{"formula": "OH-terminated α-cristobalite SiO2(101) with 4.9 single Si-OH groups per nm²", "case": "band of the O-H stretch of hydrogen-bonded OH bonded to Si (one mode per cell) at the reacting site after the step Zr-O-H* + Hf(NMe2)4 → Zr-O-Hf(NMe2)3* + HNMe2 (earlier: ZrCl4 binds at O-H and loses Cl as HCl, then H2O replaces the grafted group's Cl with OH, releasing HCl (three times)), 1.6 nm² per periodic cell", "xc": "r2SCAN+rVV10", "remark": "not checked against measurements; the product may have lower forms", "IR intensity per cell with the field normal to the surface [km/mol]": 1200}